Computed values

* AuAg2Ge2Si3P6 in Cm: DFT-r2SCAN aa component of the lattice thermal conductivity tensor at 300 K (BTE with r2SCAN force constants) 0.71 W/mK, r2SCAN lattice thermal conductivity κL in the b direction at 300 K from the phonon Boltzmann equation 0.65 W/mK, κph ∥ c (300 K, BTE, r2SCAN) 0.72 W/mK, cutoff MFP giving half of the total lattice thermal conductivity at 300 K by the BTE with the r2SCAN meta-GGA 4.5 nm, r2SCAN-BTE orientationally averaged lattice thermal conductivity at 300 K in the isotopically pure limit 0.72 W/mK, four-phonon scattering rate of heat-carrying phonons normalized to their total rate at 300 K (Boltzmann equation, r2SCAN functional) 20.0 %
* Pt4BeS5 in P42/m: DFT-r2SCAN aa component of the lattice thermal conductivity tensor at 300 K (BTE with r2SCAN force constants) 22.26 W/mK, r2SCAN lattice thermal conductivity κL in the b direction at 300 K from the phonon Boltzmann equation 22.26 W/mK, κph ∥ c (300 K, BTE, r2SCAN) 16.16 W/mK, cutoff MFP giving half of the total lattice thermal conductivity at 300 K by the BTE with the r2SCAN meta-GGA 235.3 nm, r2SCAN-BTE orientationally averaged lattice thermal conductivity at 300 K in the isotopically pure limit 20.40 W/mK, four-phonon scattering rate of heat-carrying phonons normalized to their total rate at 300 K (Boltzmann equation, r2SCAN functional) 6.0 %
* PtSiS in Pbca: r2SCAN+rVV10 aa component of the lattice thermal conductivity tensor at 300 K (BTE with r2SCAN force constants) 32.30 W/mK, r2SCAN lattice thermal conductivity κL in the b direction at 300 K from the phonon Boltzmann equation 30.70 W/mK, κph ∥ c (300 K, BTE, r2SCAN) 21.41 W/mK, cutoff MFP giving half of the total lattice thermal conductivity at 300 K by the BTE with the r2SCAN meta-GGA 194.7 nm, r2SCAN-BTE orientationally averaged lattice thermal conductivity at 300 K in the isotopically pure limit 28.79 W/mK, four-phonon scattering rate of heat-carrying phonons normalized to their total rate at 300 K (Boltzmann equation, r2SCAN functional) 3.5 %
* Al6Sb4Te3 in R3: r2SCAN+rVV10 aa component of the lattice thermal conductivity tensor at 300 K (BTE with r2SCAN force constants) 9.77 W/mK, r2SCAN lattice thermal conductivity κL in the b direction at 300 K from the phonon Boltzmann equation 9.77 W/mK, κph ∥ c (300 K, BTE, r2SCAN) 9.46 W/mK, cutoff MFP giving half of the total lattice thermal conductivity at 300 K by the BTE with the r2SCAN meta-GGA 172.8 nm, r2SCAN-BTE orientationally averaged lattice thermal conductivity at 300 K in the isotopically pure limit 9.98 W/mK, four-phonon scattering rate of heat-carrying phonons normalized to their total rate at 300 K (Boltzmann equation, r2SCAN functional) 8.6 %
* Si3C2S2 in P42/nmc: r2SCAN+D4 aa component of the lattice thermal conductivity tensor at 300 K (BTE with r2SCAN force constants) 158.67 W/mK, r2SCAN lattice thermal conductivity κL in the b direction at 300 K from the phonon Boltzmann equation 158.67 W/mK, κph ∥ c (300 K, BTE, r2SCAN) 4.10 W/mK, four-phonon scattering rate of heat-carrying phonons normalized to their total rate at 300 K (Boltzmann equation, r2SCAN functional) 3.0 %, cutoff MFP giving half of the total lattice thermal conductivity at 300 K by the BTE with the r2SCAN meta-GGA 199.9 nm, r2SCAN-BTE orientationally averaged lattice thermal conductivity at 300 K in the isotopically pure limit 116.32 W/mK
* beta-iron tetraphosphide: DFT-r2SCAN aa component of the lattice thermal conductivity tensor at 300 K (BTE with r2SCAN force constants) 57.96 W/mK, r2SCAN lattice thermal conductivity κL in the b direction at 300 K from the phonon Boltzmann equation 47.53 W/mK, κph ∥ c (300 K, BTE, r2SCAN) 42.71 W/mK, cutoff MFP giving half of the total lattice thermal conductivity at 300 K by the BTE with the r2SCAN meta-GGA 119.3 nm, r2SCAN-BTE orientationally averaged lattice thermal conductivity at 300 K in the isotopically pure limit 49.80 W/mK, four-phonon scattering rate of heat-carrying phonons normalized to their total rate at 300 K (Boltzmann equation, r2SCAN functional) 2.9 %
* antifluorite magnesium germanide: DFT-r2SCAN aa component of the lattice thermal conductivity tensor at 300 K (BTE with r2SCAN force constants) 10.12 W/mK, r2SCAN lattice thermal conductivity κL in the b direction at 300 K from the phonon Boltzmann equation 10.12 W/mK, κph ∥ c (300 K, BTE, r2SCAN) 10.12 W/mK, cutoff MFP giving half of the total lattice thermal conductivity at 300 K by the BTE with the r2SCAN meta-GGA 14.6 nm, r2SCAN-BTE orientationally averaged lattice thermal conductivity at 300 K in the isotopically pure limit 10.85 W/mK, four-phonon scattering rate of heat-carrying phonons normalized to their total rate at 300 K (Boltzmann equation, r2SCAN functional) 7.9 %; vs measured: thermal conductivity 13 W/(m K) (298 K, undoped), thermal conductivity 0.0628 W/(cm K)
* dolomite calcium magnesium carbonate: DFT-r2SCAN aa component of the lattice thermal conductivity tensor at 300 K (BTE with r2SCAN force constants) 7.64 W/mK, r2SCAN lattice thermal conductivity κL in the b direction at 300 K from the phonon Boltzmann equation 7.64 W/mK, κph ∥ c (300 K, BTE, r2SCAN) 6.27 W/mK, cutoff MFP giving half of the total lattice thermal conductivity at 300 K by the BTE with the r2SCAN meta-GGA 18.3 nm, r2SCAN-BTE orientationally averaged lattice thermal conductivity at 300 K in the isotopically pure limit 7.23 W/mK, four-phonon scattering rate of heat-carrying phonons normalized to their total rate at 300 K (Boltzmann equation, r2SCAN functional) 14.0 %; vs measured: thermal conductivity 4.7 W/(m K) (dolomite, single crystal, in the basal plane, 298 K), thermal conductivity 4.3 W/(m K) (dolomite, single crystal, along c, 298 K)
* Cu2CdSiSe2S2 in C2: DFT-r2SCAN aa component of the lattice thermal conductivity tensor at 300 K (BTE with r2SCAN force constants) 3.03 W/mK, r2SCAN lattice thermal conductivity κL in the b direction at 300 K from the phonon Boltzmann equation 3.41 W/mK, κph ∥ c (300 K, BTE, r2SCAN) 3.51 W/mK, cutoff MFP giving half of the total lattice thermal conductivity at 300 K by the BTE with the r2SCAN meta-GGA 125.2 nm, r2SCAN-BTE orientationally averaged lattice thermal conductivity at 300 K in the isotopically pure limit 3.31 W/mK, four-phonon scattering rate of heat-carrying phonons normalized to their total rate at 300 K (Boltzmann equation, r2SCAN functional) 15.0 %
* Cd7MgTe16 in P-4: r2SCAN+rVV10 aa component of the lattice thermal conductivity tensor at 300 K (BTE with r2SCAN force constants) 1.28 W/mK, r2SCAN lattice thermal conductivity κL in the b direction at 300 K from the phonon Boltzmann equation 1.28 W/mK, κph ∥ c (300 K, BTE, r2SCAN) 0.75 W/mK, cutoff MFP giving half of the total lattice thermal conductivity at 300 K by the BTE with the r2SCAN meta-GGA 44.0 nm, r2SCAN-BTE orientationally averaged lattice thermal conductivity at 300 K in the isotopically pure limit 1.12 W/mK, four-phonon scattering rate of heat-carrying phonons normalized to their total rate at 300 K (Boltzmann equation, r2SCAN functional) 15.9 %
* lithium beryllium silicate in P21/c: DFT-r2SCAN aa component of the lattice thermal conductivity tensor at 300 K (BTE with r2SCAN force constants) 13.56 W/mK, r2SCAN lattice thermal conductivity κL in the b direction at 300 K from the phonon Boltzmann equation 13.00 W/mK, κph ∥ c (300 K, BTE, r2SCAN) 12.52 W/mK, cutoff MFP giving half of the total lattice thermal conductivity at 300 K by the BTE with the r2SCAN meta-GGA 59.1 nm, r2SCAN-BTE orientationally averaged lattice thermal conductivity at 300 K in the isotopically pure limit 13.19 W/mK, four-phonon scattering rate of heat-carrying phonons normalized to their total rate at 300 K (Boltzmann equation, r2SCAN functional) 10.6 %
* Mo2SiSe2S4 in P3m1: r2SCAN+rVV10 aa component of the lattice thermal conductivity tensor at 300 K (BTE with r2SCAN force constants) 57.07 W/mK, r2SCAN lattice thermal conductivity κL in the b direction at 300 K from the phonon Boltzmann equation 57.07 W/mK, κph ∥ c (300 K, BTE, r2SCAN) 0.96 W/mK, cutoff MFP giving half of the total lattice thermal conductivity at 300 K by the BTE with the r2SCAN meta-GGA 114.8 nm, r2SCAN-BTE orientationally averaged lattice thermal conductivity at 300 K in the isotopically pure limit 42.64 W/mK, four-phonon scattering rate of heat-carrying phonons normalized to their total rate at 300 K (Boltzmann equation, r2SCAN functional) 2.0 %
* ZnTe in F-43m: r2SCAN+rVV10 aa component of the lattice thermal conductivity tensor at 300 K (BTE with r2SCAN force constants) 20.38 W/mK, r2SCAN lattice thermal conductivity κL in the b direction at 300 K from the phonon Boltzmann equation 20.38 W/mK, κph ∥ c (300 K, BTE, r2SCAN) 20.38 W/mK, cutoff MFP giving half of the total lattice thermal conductivity at 300 K by the BTE with the r2SCAN meta-GGA 454.7 nm, r2SCAN-BTE orientationally averaged lattice thermal conductivity at 300 K in the isotopically pure limit 21.30 W/mK, four-phonon scattering rate of heat-carrying phonons normalized to their total rate at 300 K (Boltzmann equation, r2SCAN functional) 27.0 %; vs measured: thermal conductivity 0.18 W/(cm K), or 18 W/(m K) (cubic, 300 K), thermal conductivity 0.18 W/(cm K) (300 K, lattice part)
* SnZrO4 in P2/c: DFT-r2SCAN aa component of the lattice thermal conductivity tensor at 300 K (BTE with r2SCAN force constants) 13.84 W/mK, r2SCAN lattice thermal conductivity κL in the b direction at 300 K from the phonon Boltzmann equation 10.04 W/mK, κph ∥ c (300 K, BTE, r2SCAN) 13.42 W/mK, cutoff MFP giving half of the total lattice thermal conductivity at 300 K by the BTE with the r2SCAN meta-GGA 46.9 nm, r2SCAN-BTE orientationally averaged lattice thermal conductivity at 300 K in the isotopically pure limit 12.62 W/mK, four-phonon scattering rate of heat-carrying phonons normalized to their total rate at 300 K (Boltzmann equation, r2SCAN functional) 2.7 %
* CoPaGe in Pnma: DFT-r2SCAN aa component of the lattice thermal conductivity tensor at 300 K (BTE with r2SCAN force constants) 2.37 W/mK, r2SCAN lattice thermal conductivity κL in the b direction at 300 K from the phonon Boltzmann equation 4.62 W/mK, κph ∥ c (300 K, BTE, r2SCAN) 3.62 W/mK, cutoff MFP giving half of the total lattice thermal conductivity at 300 K by the BTE with the r2SCAN meta-GGA 49.9 nm, r2SCAN-BTE orientationally averaged lattice thermal conductivity at 300 K in the isotopically pure limit 3.55 W/mK, four-phonon scattering rate of heat-carrying phonons normalized to their total rate at 300 K (Boltzmann equation, r2SCAN functional) 5.0 %
* palladium(II) bromide in Pnma: r2SCAN+rVV10 aa component of the lattice thermal conductivity tensor at 300 K (BTE with r2SCAN force constants) 4.12 W/mK, r2SCAN lattice thermal conductivity κL in the b direction at 300 K from the phonon Boltzmann equation 0.61 W/mK, κph ∥ c (300 K, BTE, r2SCAN) 0.84 W/mK, cutoff MFP giving half of the total lattice thermal conductivity at 300 K by the BTE with the r2SCAN meta-GGA 9.6 nm, r2SCAN-BTE orientationally averaged lattice thermal conductivity at 300 K in the isotopically pure limit 1.93 W/mK, four-phonon scattering rate of heat-carrying phonons normalized to their total rate at 300 K (Boltzmann equation, r2SCAN functional) 19.7 %